First-principles data

Crystal & Symmetry & Method & Remark & Result \\
\hline
LaLuAl2O6 & P4/mmm & HSE06 hybrid DFT & - & calculated direct band gap 5.222 eV \\
Pb2SnTiO6 & P4mm & DFT (PBE) & without LO-TO splitting & top zone-centre optical mode 807 cm⁻¹ \\